Q: What does DFT (r2SCAN) give for orthorhombic perovskite SrRhO3?
A: The plasma frequency is 1.87 eV, the rms Fermi velocity ⟨v_F²⟩^(1/2) is 1.95 ×10⁵ m/s, the bulk resistivity × electron mean free path is 30.5 ×10⁻¹⁶ Ω m², the ħω_p,min is 1.74 eV, the max. plasma freq. is 2.06 eV and the ρλ along the most favorable axis is 26.4 ×10⁻¹⁶ Ω m².

Task: estimate the DFT (r2SCAN) result for tetragonal ScHf2Ir3 in #123.
Answer: plasma frequency 4.96 eV, rms Fermi velocity ⟨v_F²⟩^(1/2) 5.59 ×10⁵ m/s, bulk resistivity × electron mean free path 12.6 ×10⁻¹⁶ Ω m², ħω_p,min 3.54 eV, max. plasma freq. 6.97 eV and ρλ along the most favorable axis 7.09 ×10⁻¹⁶ Ω m²

Q: What does DFT (r2SCAN) give for monoclinic AgGa4Sn in #12?
A: The plasma frequency is 6.42 eV, the rms Fermi velocity ⟨v_F²⟩^(1/2) is 9.56 ×10⁵ m/s, the bulk resistivity × electron mean free path is 12.1 ×10⁻¹⁶ Ω m², the ħω_p,min is 5.74 eV, the max. plasma freq. is 7.12 eV and the ρλ along the most favorable axis is 10.7 ×10⁻¹⁶ Ω m².

Task: estimate the DFT (r2SCAN) result for monoclinic LiPuAs2 in #6.
Answer: plasma frequency 0.75 eV, rms Fermi velocity ⟨v_F²⟩^(1/2) 2.12 ×10⁵ m/s, bulk resistivity × electron mean free path 216 ×10⁻¹⁶ Ω m², ħω_p,min 0.27 eV, max. plasma freq. 1.15 eV and ρλ along the most favorable axis 98.3 ×10⁻¹⁶ Ω m²

Task: estimate the DFT (r2SCAN) result for tetragonal Pt2ZnAl in #123.
Answer: plasma frequency 7.40 eV, rms Fermi velocity ⟨v_F²⟩^(1/2) 11.9 ×10⁵ m/s, bulk resistivity × electron mean free path 11.3 ×10⁻¹⁶ Ω m², ħω_p,min 6.17 eV, max. plasma freq. 9.39 eV and ρλ along the most favorable axis 7.48 ×10⁻¹⁶ Ω m²

Q: What does DFT (r2SCAN) give for tetragonal Sc2MgRuC in #123?
A: The plasma frequency is 2.92 eV, the rms Fermi velocity ⟨v_F²⟩^(1/2) is 4.22 ×10⁵ m/s, the bulk resistivity × electron mean free path is 26.3 ×10⁻¹⁶ Ω m², the ħω_p,min is 2.75 eV, the max. plasma freq. is 3.22 eV and the ρλ along the most favorable axis is 24.6 ×10⁻¹⁶ Ω m².

Task: estimate the DFT (r2SCAN) result for tetragonal Pd5CuAl4 in #123.
Answer: plasma frequency 6.87 eV, rms Fermi velocity ⟨v_F²⟩^(1/2) 8.93 ×10⁵ m/s, bulk resistivity × electron mean free path 9.76 ×10⁻¹⁶ Ω m², ħω_p,min 5.93 eV, max. plasma freq. 7.30 eV and ρλ along the most favorable axis 8.68 ×10⁻¹⁶ Ω m²

Task: estimate the DFT (r2SCAN) result for orthorhombic Y3Ni3In in #63.
Answer: plasma frequency 2.88 eV, rms Fermi velocity ⟨v_F²⟩^(1/2) 2.90 ×10⁵ m/s, bulk resistivity × electron mean free path 19.1 ×10⁻¹⁶ Ω m², ħω_p,min 2.25 eV, max. plasma freq. 3.58 eV and ρλ along the most favorable axis 14.0 ×10⁻¹⁶ Ω m²

Task: estimate the DFT (r2SCAN) result for tetragonal Ni7InGe2 in #139.
Answer: plasma frequency 3.65 eV, rms Fermi velocity ⟨v_F²⟩^(1/2) 4.00 ×10⁵ m/s, bulk resistivity × electron mean free path 16.1 ×10⁻¹⁶ Ω m², ħω_p,min 3.43 eV, max. plasma freq. 4.05 eV and ρλ along the most favorable axis 12.7 ×10⁻¹⁶ Ω m²

Q: What does DFT (r2SCAN) give for orthorhombic VNiSi in #62?
A: The plasma frequency is 0.88 eV, the rms Fermi velocity ⟨v_F²⟩^(1/2) is 1.51 ×10⁵ m/s, the bulk resistivity × electron mean free path is 107 ×10⁻¹⁶ Ω m², the ħω_p,min is 0.73 eV, the max. plasma freq. is 1.09 eV and the ρλ along the most favorable axis is 73.3 ×10⁻¹⁶ Ω m².

Q: What does DFT (r2SCAN) give for MgRuPtAl in F-43m?
A: The plasma frequency is 6.24 eV, the rms Fermi velocity ⟨v_F²⟩^(1/2) is 8.52 ×10⁵ m/s and the bulk resistivity × electron mean free path is 10.8 ×10⁻¹⁶ Ω m².

Q: What does r2SCAN+rVV10 give for La4SnPTe2 in P2/m?
A: The plasma frequency is 2.99 eV, the rms Fermi velocity ⟨v_F²⟩^(1/2) is 5.94 ×10⁵ m/s, the bulk resistivity × electron mean free path is 32.8 ×10⁻¹⁶ Ω m², the ħω_p,min is 2.84 eV, the max. plasma freq. is 3.07 eV and the ρλ along the most favorable axis is 31.0 ×10⁻¹⁶ Ω m².

Task: estimate the DFT (r2SCAN) result for cubic Sm2MnGa6 in #225.
Answer: plasma frequency 4.37 eV, rms Fermi velocity ⟨v_F²⟩^(1/2) 7.35 ×10⁵ m/s, bulk resistivity × electron mean free path 20.0 ×10⁻¹⁶ Ω m² and current spin polarization -19 %

Q: What does DFT (r2SCAN) give for Ca2RhGa2 in C2/m?
A: The plasma frequency is 3.01 eV, the rms Fermi velocity ⟨v_F²⟩^(1/2) is 4.29 ×10⁵ m/s, the bulk resistivity × electron mean free path is 24.9 ×10⁻¹⁶ Ω m², the ħω_p,min is 1.89 eV, the max. plasma freq. is 3.96 eV and the ρλ along the most favorable axis is 15.2 ×10⁻¹⁶ Ω m².

Task: estimate the DFT (r2SCAN) result for CaAg8Bi3 in P3m1.
Answer: plasma frequency 2.99 eV, rms Fermi velocity ⟨v_F²⟩^(1/2) 5.32 ×10⁵ m/s, bulk resistivity × electron mean free path 30.8 ×10⁻¹⁶ Ω m², ħω_p,min 2.59 eV, max. plasma freq. 3.17 eV and ρλ along the most favorable axis 27.5 ×10⁻¹⁶ Ω m²

Q: What does r2SCAN+U give for double perovskite La2CuIrO6 in #2?
A: The plasma frequency is 0.26 eV, the rms Fermi velocity ⟨v_F²⟩^(1/2) is 0.91 ×10⁵ m/s, the bulk resistivity × electron mean free path is 705 ×10⁻¹⁶ Ω m², the ħω_p,min is 0.20 eV, the max. plasma freq. is 0.34 eV and the ρλ along the most favorable axis is 469 ×10⁻¹⁶ Ω m².

Q: What does DFT (r2SCAN) give for orthorhombic AgAl7 in #69?
A: The plasma frequency is 9.23 eV, the rms Fermi velocity ⟨v_F²⟩^(1/2) is 12.0 ×10⁵ m/s, the bulk resistivity × electron mean free path is 7.36 ×10⁻¹⁶ Ω m², the ħω_p,min is 8.73 eV, the max. plasma freq. is 10.08 eV and the ρλ along the most favorable axis is 6.45 ×10⁻¹⁶ Ω m².

Task: estimate the DFT (r2SCAN) result for orthorhombic Ba2Pd2Ga in #43.
Answer: plasma frequency 2.27 eV, rms Fermi velocity ⟨v_F²⟩^(1/2) 2.87 ×10⁵ m/s, bulk resistivity × electron mean free path 30.1 ×10⁻¹⁶ Ω m², ħω_p,min 1.90 eV, max. plasma freq. 2.48 eV and ρλ along the most favorable axis 25.2 ×10⁻¹⁶ Ω m²

Task: estimate the DFT (r2SCAN) result for hexagonal PtIn in #194.
Answer: plasma frequency 6.65 eV, rms Fermi velocity ⟨v_F²⟩^(1/2) 10.8 ×10⁵ m/s, bulk resistivity × electron mean free path 12.7 ×10⁻¹⁶ Ω m², ħω_p,min 5.05 eV, max. plasma freq. 7.31 eV and ρλ along the most favorable axis 10.7 ×10⁻¹⁶ Ω m²

Task: estimate the DFT (r2SCAN) result for tetragonal MoPt14Zn in #123.
Answer: plasma frequency 3.98 eV, rms Fermi velocity ⟨v_F²⟩^(1/2) 2.98 ×10⁵ m/s, bulk resistivity × electron mean free path 10.5 ×10⁻¹⁶ Ω m², ħω_p,min 3.22 eV, max. plasma freq. 4.31 eV and ρλ along the most favorable axis 9.31 ×10⁻¹⁶ Ω m²

Task: estimate the DFT (r2SCAN) result for tetragonal YMg2Ga9 in #123.
Answer: plasma frequency 7.10 eV, rms Fermi velocity ⟨v_F²⟩^(1/2) 9.82 ×10⁵ m/s, bulk resistivity × electron mean free path 10.1 ×10⁻¹⁶ Ω m², ħω_p,min 6.55 eV, max. plasma freq. 7.36 eV and ρλ along the most favorable axis 9.61 ×10⁻¹⁶ Ω m²

Task: estimate the DFT (r2SCAN) result for LaCeCu2Ge2 in P-3m1.
Answer: plasma frequency 1.60 eV, rms Fermi velocity ⟨v_F²⟩^(1/2) 3.43 ×10⁵ m/s, bulk resistivity × electron mean free path 76.9 ×10⁻¹⁶ Ω m², ħω_p,min 0.84 eV, max. plasma freq. 1.86 eV and ρλ along the most favorable axis 58.9 ×10⁻¹⁶ Ω m²

Task: estimate the r2SCAN+rVV10 result for monoclinic InSn5Se6 in #12.
Answer: plasma frequency 2.83 eV, rms Fermi velocity ⟨v_F²⟩^(1/2) 5.58 ×10⁵ m/s, bulk resistivity × electron mean free path 36.2 ×10⁻¹⁶ Ω m², ħω_p,min 2.66 eV, max. plasma freq. 3.11 eV and ρλ along the most favorable axis 30.1 ×10⁻¹⁶ Ω m²

Task: estimate the DFT (r2SCAN) result for orthorhombic Ca2Ga2Sn in #65.
Answer: plasma frequency 5.69 eV, rms Fermi velocity ⟨v_F²⟩^(1/2) 8.71 ×10⁵ m/s, bulk resistivity × electron mean free path 14.0 ×10⁻¹⁶ Ω m², ħω_p,min 3.73 eV, max. plasma freq. 7.34 eV and ρλ along the most favorable axis 9.24 ×10⁻¹⁶ Ω m²